Computed values

Crystal & Symmetry & Case & Theory & Remark & Ga-N bond length (most elongated or least shortened bond) under a compressive strain of 26.8% [Å] & Ga-N bond length (most elongated or least shortened bond) under a compressive strain of 27.4% [Å] \\
\hline
GaN & P63mc & wurtzite structure, in compression along [2-1-10], other stresses relaxed & DFT-r2SCAN & past the first instability in r2SCAN & 1.902 & 1.908 \\